| formula | symmetry | method | remark | top zone-centre optical mode [cm-1] |
|---|---|---|---|---|
| Au1 Ni3 Sn2 | P6/mmm | SevenNet-l3i5 (machine-learned potential) | without LO-TO splitting | 246 |
| As2 Ga3 N1 | P3m1 | SG4 | without LO-TO splitting | 596 |